Formula	Symmetry	Functional	Result
BeCN2	Pna21	r2SCAN meta-GGA	bulk modulus 327 GPa
scandium tungsten nitride ScWN3	#87	r2SCAN meta-GGA	volume 13.6 Å³ per atom